Calculated properties

## MgSb2Te4 (space group R-3m), holes
HSE06 with spin–orbit coupling results
Seebeck coefficient at 600 K and a carrier concentration of 1e+18 cm⁻³: 438 μV K⁻¹
Seebeck coefficient at 600 K and a carrier concentration of 1e+19 cm⁻³: 287 μV K⁻¹
Seebeck coefficient at 600 K and a carrier concentration of 1e+20 cm⁻³: 134 μV K⁻¹
Seebeck coefficient at 600 K and a carrier concentration of 1e+21 cm⁻³: 108 μV K⁻¹

## Bi1 Mg2 O6 P1 (space group Pnma)
r²SCAN results
Bi root mean square displacement (1D RMSD) at 298 K: 0.077 Å
Mg root mean square displacement (1D RMSD) at 298 K: 0.079 Å
P root mean square displacement (1D RMSD) at 298 K: 0.072 Å
O root mean square displacement (1D RMSD) at 298 K: 0.100 Å

## Ba3Sn2MoO9 (barium tin molybdenum oxide) (space group C2/m)
r2SCAN+U results
theoretical E_gap: 1.39 eV

## Mn1 O8 P2 Zn2 (space group P21/c), temperature: 600 K
r2SCAN+U results
frequency at 50% cumulative lattice thermal conductivity: 52 1/cm
frequency at 90% cumulative lattice thermal conductivity: 225 1/cm

## Ba3Ir4Sn4 (space group I-43m)
r²SCAN results
superconducting gap parameter Δ: 0.084 meV
London penetration depth λL: 94 nm
coherence length in the superconducting state: 530 nm
phonon-enhanced Sommerfeld coefficient: 25 mJ/(K² mol of formula units)
sum of the spin-up and spin-down DOS at the Fermi energy: 0.65 per eV per atom
ħΩ_p: 2.5 eV

## beta-tin tetraborate
r²SCAN results
band center of the strongest IR absorption: 720 1/cm
infrared intensity IIR of the strongest IR-active phonon: 1800 km/mol
total integrated IR intensity: 13650 km/mol
highest longitudinal-optic (LO) polar mode frequency: 1335 1/cm

## YIn(BO3)2 (space group R-3)
r²SCAN results
remark: without LO-TO splitting
top zone-centre optical mode: 1237 1/cm

## Ba1 O9 Te1 W2 (space group P21), conduction-band electrons
r2SCAN with spin–orbit coupling results
Seebeck coefficient at 600 K and a carrier concentration of 1e+18 cm⁻³: -788 μV K⁻¹
Seebeck coefficient at 600 K and a carrier concentration of 1e+19 cm⁻³: -589 μV K⁻¹
Seebeck coefficient at 600 K and a carrier concentration of 1e+20 cm⁻³: -391 μV K⁻¹
Seebeck coefficient at 600 K and a carrier concentration of 1e+21 cm⁻³: -191 μV K⁻¹

## ordered W0.5Mo0.5Se2 (space group P-6m2), hole-type charge carriers
r2SCAN with spin–orbit coupling results
remark: The undoped crystal's own electrons and holes change the coefficient by 10 μV/K or more up to 10¹⁸ per cm³ at 900 K, and the second set's often at heavier doping and lower temperature too. Those values hang on the gap, and on giving electrons and holes the same relaxation time. r2SCAN usually makes a gap too narrow. HSE06 gives these bands a gap of 1.27 eV
Seebeck coefficient at 900 K and a carrier concentration of 1e+18 cm⁻³: 390 μV K⁻¹
Seebeck coefficient at 900 K and a carrier concentration of 1e+19 cm⁻³: 452 μV K⁻¹
Seebeck coefficient at 900 K and a carrier concentration of 1e+20 cm⁻³: 261 μV K⁻¹
Seebeck coefficient at 900 K and a carrier concentration of 1e+21 cm⁻³: 97 μV K⁻¹

## CsBaPS4 (space group Pnma)
r2SCAN+rVV10 results
mean on-site force constant Φii of Cs: 29 N/m
mean on-site force constant Φii of Ba: 69 N/m
mean on-site force constant Φii of P: 381 N/m
mean on-site force constant Φii of S: 136 N/m

## La2MnAgAs2O2 (space group P-4m2)
r²SCAN results
remark: without LO-TO splitting
top zone-centre optical mode: 410 1/cm

## La2Br5 (lanthanum bromide) (space group P21/m), temperature: 300 K
r2SCAN+rVV10 results
κL along a: 0.99 W/m-K
b-direction phonon thermal conductivity kph: 2.0 W/m-K
c-axis lattice thermal conductivity: 1.3 W/m-K

## Ga2 Mo1 O10 Se2 (space group Pnma)
r²SCAN results
Ga-projected ⟨ωph⟩: 226 1/cm
Mo-projected ⟨ωph⟩: 278 1/cm
Se-projected ⟨ωph⟩: 264 1/cm
O-projected ⟨ωph⟩: 460 1/cm

## Ca5Nb4O15 (calcium niobium oxide) (space group P-3m1)
r²SCAN results
theoretical minimum direct band gap: 3.19 eV

## ZnCoFe4O8 (zinc cobalt iron oxide) (space group F-43m)
r2SCAN+U results
enthalpy of formation: -1.65 eV per atom

## Cu2HgGeTeSe3 (space group Cm), electrons
HSE06 with spin–orbit coupling results
Seebeck coefficient at 300 K and a carrier concentration of 1e+18 cm⁻³: -161 μV K⁻¹
Seebeck coefficient at 300 K and a carrier concentration of 1e+19 cm⁻³: -94 μV K⁻¹
Seebeck coefficient at 300 K and a carrier concentration of 1e+20 cm⁻³: -36 μV K⁻¹

## Er-Ga compound ErGa6 (space group P4/nbm)
r²SCAN results
superconducting critical temperature Tc at μ* = 0.10 without 4f magnetic moments: 1.7 K
superconducting critical temperature Tc at μ* = 0.16 without 4f magnetic moments: 0.69 K

## BaSrAs2 (space group P-62m), at 300 K
r2SCAN+rVV10 results
cutoff frequency for 50% of the phonon heat transport in 100 nm grains: 52 1/cm
cutoff frequency for 90% of the phonon heat transport in 100 nm grains: 115 1/cm

## CuMn2(PO4)3 (space group P-1), at 300 K
r2SCAN+U results
frequency at 50% cumulative lattice thermal conductivity: 92 1/cm
frequency at 90% cumulative lattice thermal conductivity: 351 1/cm

## Al2O3 (space group Pbcn)
r²SCAN results
Al root mean square displacement (1D RMSD) at 298 K: 0.054 Å
O root mean square displacement (1D RMSD) at 298 K: 0.057 Å

## chalcopyrite copper aluminum ditelluride, copper 2p core state, reference: copper, in space group 225
r²SCAN results
binding energy relative to the valence band maximum: 932.64 eV
BE shift: -0.06 eV
core-level shift excluding final-state screening: -1.14 eV
relaxation contribution to the binding energy shift: 1.08 eV

## ordered MoSe0.5S1.5 (space group P-6m2)
r2SCAN+rVV10 results
mean on-site force constant Φii of Mo: 401 N/m
mean on-site force constant Φii of Se: 204 N/m
mean on-site force constant Φii of S: 204 N/m

## Sr3MnTiO7 (strontium manganese titanium oxide) (space group I4mm)
r2SCAN+U results
Sr-projected ⟨ωph⟩: 143 1/cm
Mn-projected ⟨ωph⟩: 307 1/cm
Ti-projected ⟨ωph⟩: 321 1/cm
O-projected ⟨ωph⟩: 387 1/cm

## Ag2 Se1 Sn1 Te2 (space group Cmc21)
r2SCAN with spin–orbit coupling results
remark: The undoped crystal's own electrons and holes change the coefficient by 10 μV/K or more up to 10¹⁹ per cm³ at 300 K, up to 10²⁰ at 600 K and up to 10²⁰ at 900 K, and the second set's often at heavier doping and lower temperature too. Those values, of which some even have their sign reversed, hang on the gap, and on giving electrons and holes the same relaxation time. r2SCAN usually makes a gap too narrow. HSE06 gives these bands a gap of 0.37 eV
intrinsic σ/τ at 300 K: 0.19 ×10¹⁸ per Ω m s
intrinsic σ/τ at 600 K: 1.1 ×10¹⁸ per Ω m s
intrinsic σ/τ at 900 K: 2.2 ×10¹⁸ per Ω m s